Computed values

We ran r2SCAN on a Be–Sc defect pair (Be_Ga–Sc_Ga) in gallium nitride GaN (charge 0, Cs symmetry, local vibrational mode: the 4th highest of 5, in a phonon gap) (remark: its lab check passed, but had no case like this) and found that its mode frequency (harmonic) is 456 1/cm.
We ran r2SCAN on HSE06 geometries on a C–Li defect pair (C_O–Li_i) in alpha-quartz SiO2 (P3_221, trigonal) (charge 0, spin 1/2, about C1 symmetry, nucleus: Li with 4 O at 1.74 to 2.16 Å, part of the defect, 4.69 Å from the atom with the most spin) and found that its a_iso(⁷Li) is -0.07 MHz, its axial component b of the ⁷Li hyperfine tensor (A∥ = A_iso + 2b) is 0.26 MHz, its ⁷Li quadrupolar coupling constant CQ is 0.28 MHz and its integrated spin magnetization in the atom's Voronoi volume is 0.000 electrons.